compound; space group; case; theory; result
molybdenum chromium silicide (Mo2CrSi2); P4/mbm; -; DFT (r2SCAN); volume 14 Å³ per atom
tin niobium fluoride (SnNb2F12); P-3; no spin; r2SCAN+rVV10; "density 4.03 g/cm³; cohesive energy 5.02 eV/atom"
scandium copper silicide (ScCuSi); P-62m; -; DFT (r2SCAN); formation energy -0.7 eV per atom
Mn-Ir-Ga compound MnIr4Ga; P-3m1; -; DFT (r2SCAN); volume 14 Å³ per atom